At the PBEsol level, a thin film exposing the (001) face of Cu<sub>3</sub>Al<sub>2</sub> (~10 Å slab cut parallel to the {103} planes of the tetragonal parent structure) shows a work function of 4.49 eV.